Computed values

## Sr3CuFe2O8 (Pmm2)
hybrid DFT (HSE06) results
calculated E_gap: 0.00 eV